Compound, System, Theory, Remark, Result
gas-phase reaction GaMeF2 → GaF2 + Me, -, ωB97M-V//PBE0-D3(BJ), not checked against measurements, "bond dissociation enthalpy at 298 K 325.9 kJ mol⁻¹; Δ_rG (298 K, 1 bar) 282 kJ mol⁻¹; Δ_rG (500 K, 1 bar) 251 kJ mol⁻¹; Δ_rG (700 K, 1 bar) 220 kJ mol⁻¹"
third transition state in the aqueous cleavage of the Si-Si bond of Si(OH)3-SiH3 (a cluster model of silicon) by F⁻, "4 further explicit waters, etchant at 1 mol/L, associative path; at this point: H transfer", ωB97M-V/SMD//B3LYP-D4, -, intrinsic atomic orbital (IAO) charge on the Si center 1.97 e; IAO charge on the leaving Si -0.08 e